## CsAcF4 (space group P4/mmm)
PBEsol+SOC results
remark: without LO-TO splitting
top zone-centre optical mode: 348 cm-1